r²SCAN predicts that PbAl2O(BO3)2(0001) in R32, No. 155 has an E_vac − E_VBM of 5.51 eV.
r²SCAN gives ZnIn2SnP4 in I-42m, No. 121 a mean atomic volume of 24.2 Å3/atom.
r²SCAN gives PbMg2F6 in P-31m, No. 162 an E_f of -3.39 eV atom⁻¹.
r²SCAN gives CoZnGa in Pmmm a total magnetic moment per atom of 0.00 μ_B/atom.
r²SCAN gives Zr3GeO8 in I-42m, No. 121 a theoretical band-gap energy of 4.59 eV.
PBEsol+DMFT at 600 K with a fixed double counting predicts that MnCoGa in P3m1, No. 156 (double counting: fixed, bands: pbesol, kelvin: 600) has a magnetic-ion character at the poorer band edge in DMFT, set to 0 if gapless or if a wide band determines the gap of 0.00 %.
r²SCAN predicts that YCu4Al2 in Cmmm, No. 65 has a mean atomic volume of 15.7 Å3/atom.
derived from the RPA on the volume (on r2SCAN's orbitals) gives PuNi3-type ThFe3 in R-3m, No. 166 a density (RPA) of 9.92 g/cm³.
HSE06 gives MgGa2SnN4 in I-42m, No. 121 a theoretical min. direct gap of 2.40 eV and a theoretical band gap including spin-orbit coupling of 2.39 eV.
r²SCAN gives Sc2Co5AlB2 in P4/mbm, No. 127 a bulk modulus of 182 GPa.
derived from DFT (r2SCAN) predicts that CdAu2SiSeS3 in Cm has a band gap of the r2SCAN starting point for G0W0 of 1.05 eV.
the RPA on the volume (on r2SCAN's orbitals) predicts that defect chalcopyrite MgGa2Se4 has a V0 (RPA) of 25.14 Å3/atom.
r²SCAN gives Ca4AsI5 in C2/m, No. 12 a total magnetic moment per atom of 0.00 μ_B/atom.
PET-MAD, by classical dynamics gives LiBeN in P2_1/c, No. 14 (element: Li, temperature: 900, vacancies: 2) a log₁₀ Dtr of Li (or upper bound) at 900 K for a vacancy fraction of 2% on its sublattice (universal-potential MD) of -6.82 cm²/s, a log σ_ion (or upper bound) for Li from uMLIP MD at T = 900 K and 2% Li-site vacancy concentration of -1.58 S/cm and an activation energy for Li diffusion with 2% Li vacancies from MD with a universal potential of 0.42 eV.
GGA-PBEsol gives La3Co in Pnma, No. 62 a total magnetic moment per atom of 0.00 μ_B/atom.
r²SCAN gives YCo3GeB in P6/mmm, No. 191 (remark: the magnetic order is undecided) a maximum local magnetic moment of 0.25 Bohr magnetons, a saturation magnetization of 0.00 T, a spin polarization ratio at the Fermi energy (absolute value) of 0.00 % and an energy by which FM order is favored over the best competing order of -2 meV per magnetic atom.
r²SCAN predicts that CrB-type ZrSi has an E_f of -0.98 eV atom⁻¹. In experiments on ZrSi (FeB type, Pnma), the formation enthalpy is -37 kcal/mol (298 K).
r²SCAN gives the (112) surface of MnNi2 in P4/mmm a surface energy γ of 2.32 J/m2.
r²SCAN predicts that Na4(O2)3 in R3c, No. 161 (spin-unpolarized) has a density of 2.66 g/cm³, a cohesive energy of 3.08 eV atom⁻¹ and a total density of states (TDOS) at EF of 1.337 per eV per atom.
r²SCAN gives BeAl2SiN4(010) in Pmn2_1, No. 31 a surface energy γ of 2.40 J/m2.
HSE06 without dispersion (on r2SCAN+rVV10's structures) predicts that Al2CS in R-3m (scheme: MBD-FI, parts: layers) has an exfoliation energy E_exf at the HSE06 level with no vdW term of -2.4 meV/Å².
r2SCAN+rVV10 gives Ag2CdGeTe4(213) in I-4, No. 82 (remark: may be polar) a surface energy γ of 0.46 J/m2.
r2SCAN+rVV10 gives KTcO4 in P2_1/c, No. 14 a total magnetic moment per atom of 0.00 μ_B/atom.
r²SCAN gives HgGa2O4 in Fd-3m, No. 227 an elastic shear modulus of 50 GPa and a Young's modulus E of 137 GPa.